- Pt2CrTiO6 (P2/m): r²SCAN+U D_calc 8.09 g/cc, energy relative to the most stable decomposition products 112 meV/atom, total DOS at the Fermi energy 0.04 per eV per atom
- YIn3O6 (P6/mmm): r²SCAN heat of formation -2.2 eV atom⁻¹
- VSe2 (P-3m1): LDA D_calc 6.38 g/cc, energy relative to the most stable decomposition products -43 meV/atom, total DOS at the Fermi energy 0.78 per eV per atom
- Cu3RuO4 (C2/m): r²SCANh (remark: the magnetic order is undecided) maximum local moment m_max 1.15 μB, saturation magnetic polarisation Js 0.00 T, energy gain of the FM state over the most stable alternative spin configuration -54 meV per magnetic atom
- SrAcFePaO6 (Pc): r²SCAN+U D_calc 7.78 g/cc, energy relative to the most stable decomposition products 78 meV/atom
- BaRuBe12 (Fm-3c): r²SCAN total magnetic moment per atom 0.0 μB/atom
- Ag5(HF2)2F8 (C2/m): HSE06 computed Eg 2.9 eV
- PdCrSe3 (P-1): r²SCAN+rVV10 volume per atom 20 Å^3/atom
- TiCr3Al2 (P-3m1): r²SCAN shear modulus μ 70 GPa, Young's modulus E 172 GPa
- Zr7C2 (P63/mmc): r²SCAN D_calc 6.23 g/cc, energy relative to the most stable decomposition products 118 meV/atom, E_coh 6.49 eV atom⁻¹, total DOS at the Fermi energy 0.72 per eV per atom
- Mn4CoGe (Cmmm): r²SCAN shear modulus μ 66 GPa, Young's modulus E 164 GPa
- AgAlTi2O6 (C2/m): a learned potential, on a structure that the potential relaxed and DFT didn't volume of the MLFF-optimized structure without DFT optimization 12.00 Å^3/atom, energy of formation ΔEf from a machine-learned interatomic potential at the geometry optimized with that potential rather than DFT -2.812 eV atom⁻¹, energy relative to competing phases from a machine-learning potential, on a geometry optimized with the potential but not with DFT 52 meV/atom